DFT results

MgHgSe2 (R3m) by r²SCAN + SOC (remark: The undoped crystal's own electrons and holes change the coefficient by 10 μV/K or more up to 10¹⁸ per cm³ at 600 K and up to 10¹⁹ at 900 K, and the second set's often at heavier doping and lower temperature too. Those values, of which some even have their sign reversed, hang on the gap, and on giving electrons and holes the same relaxation time. r2SCAN usually makes a gap too narrow. HSE06 gives these bands a gap of 1.00 eV) → thermopower S (undoped, a direction, 300 K) -681 μV/K, thermopower S (undoped, a direction, 600 K) -358 μV/K, thermopower S (undoped, a direction, 900 K) -238 μV/K, Sc (undoped, 300 K) -970 μV/K, Sc (undoped, 600 K) -501 μV/K, Sc (undoped, 900 K) -346 μV/K
Na2 O4 Os1 (P-62m, no. 189) by hybrid DFT (HSE06) → ε∞ 3.94, index of refraction (n) 1.98, n_max − n_min 0.466, reflectivity below the band gap 0.109, high-frequency polarizability α∞ 9.71 Å³ per formula unit
Ba3 Fe2 O9 Y1 (P3m1, no. 156) by r²SCAN+U and HSE06 → largest thickness-shear coupling k² 0.3 %, maximum effective transverse piezoelectric coefficient e31,f 0.45 C m⁻², max. energy harvesting FoM 0.64 GPa
Cr1 O6 Sc1 Te1 (P-31c, no. 163) by r²SCAN+U and HSE06 → highest polar LO phonon frequency 767 cm⁻¹
Mo1 O7 Sc3 (C222_1, no. 20) by r²SCAN+U and HSE06 (remark: has imaginary modes) → ε∞ 4.86, index of refraction (n) 2.20, n_max − n_min 0.091, reflectivity below the band gap 0.141, high-frequency polarizability α∞ 16.9 Å³ per formula unit, highest polar LO phonon frequency 886 cm⁻¹
Cu2 Ga2 S3 Te1 (C2, no. 5) by DFT (r2SCAN) (remark: signs depend on the cell's orientation) → piezo constant e14 0.01 C m⁻², piezo constant e16 0.01 C m⁻², piezo constant e21 -0.02 C m⁻², piezo constant e22 -0.02 C m⁻², piezo constant e23 -0.06 C m⁻², piezo constant e25 0.01 C m⁻²
FeSeS (Pmn21), at 600 K by DFT (r2SCAN) → lattice thermal conductivity κL 14 W/m·K, isotopically pure κph 14 W/m·K, phonon thermal conductivity κph in grains of size 100 nm 10 W/m·K, lattice thermal diffusivity 5.1 mm²/s, CV 2.67 MJ/(m³ K), specific-heat-weighted anharmonic phonon linewidth in percent of frequency 0.59
Co1 Mn1 O4 (Pmc2_1, no. 26), evaluated at temperature T = 600 K by r²SCAN+U+rVV10 → upper cut-off frequency enclosing 50% of the integrated spectral thermal conductivity κ(ω) 158 cm⁻¹, upper cut-off frequency enclosing 90% of the integrated spectral thermal conductivity κ(ω) 313 cm⁻¹
Ca1 Cu1 Sc1 Se1 Te2 (Cmcm, no. 63), hole-type charge carriers by HSE06 + SOC → Seebeck coefficient α for a doping density of 1e+18/cm³ at 600 K 505 μV/K, Seebeck coefficient α for a doping density of 1e+19/cm³ at 600 K 314 μV/K, Seebeck coefficient α for a doping density of 1e+20/cm³ at 600 K 159 μV/K, Seebeck coefficient α for a doping density of 1e+21/cm³ at 600 K 52 μV/K
K3AlO3 (C2/m), holes by HSE06 + SOC (remark: The holes are so heavy that they may hop rather than move in bands, which the calculation assumes) → maximum power factor divided by relaxation time at 300 K 5.7 ×10¹⁰ W/(m K² s), maximum power factor divided by relaxation time at 600 K 5.6 ×10¹⁰ W/(m K² s), maximum power factor divided by relaxation time at 900 K 4.9 ×10¹⁰ W/(m K² s)
Ag1 In4 Mn1 S8 (R3m, no. 160), Mn 2p3/2 core electrons by hybrid DFT (HSE06) → core-level binding energy referenced to the Fermi level 638.04 eV
Cu3 Nb1 Se1 Te3 (R3m, no. 160) by HSE06 + SOC → relaxation-time-normalized electrical conductivity of the undoped crystal at 900 K 0.0013 ×10¹⁸ per Ω m s
double perovskite barium lutetium tantalate by DFT (r2SCAN) → electron polaron coupling constant α 2.69, binding energy of the electron polaron 178 meV, electron-polaron mass m_pol 1.2 m0, Fröhlich polaron coupling constant for holes 4.54, hole-polaron binding energy Eb 310 meV, polaron-renormalised hole mass 7.2 m0
BaAg2SeS (I4cm) by r²SCAN+rVV10 (remark: has imaginary modes) → softest phonon mode frequency (negative if unstable) -42 cm⁻¹, ω_max 265 cm⁻¹, highest zone-center longitudinal optical phonon frequency 265 cm⁻¹
CoP2 (cobalt diphosphide) (P2_1/c, no. 14), negative charge carriers (e⁻) by r²SCAN + SOC (remark: The undoped crystal's own electrons and holes change the coefficient by 10 μV/K or more up to 10¹⁹ per cm³ at 600 K and up to 10²⁰ at 900 K, and the second set's often at heavier doping and lower temperature too. Those values, of which some even have their sign reversed, hang on the gap, and on giving electrons and holes the same relaxation time. r2SCAN usually makes a gap too narrow. HSE06 gives these bands a gap of 0.77 eV) → Seebeck coefficient α for a doping density of 1e+18/cm³ at 600 K -149 μV/K, Seebeck coefficient α for a doping density of 1e+19/cm³ at 600 K -553 μV/K, Seebeck coefficient α for a doping density of 1e+20/cm³ at 600 K -386 μV/K, Seebeck coefficient α for a doping density of 1e+21/cm³ at 600 K -188 μV/K
Ge2 O7 Sr1 Ti1 (C2, no. 5), evaluated at temperature T = 300 K by DFT (r2SCAN) → force from third-order IFCs as % of that from second-order IFCs at classical thermal displacements 15, 4ph percentage of the scattering rate of heat-carrying modes 12, wave-like tunneling share of κL in percent 12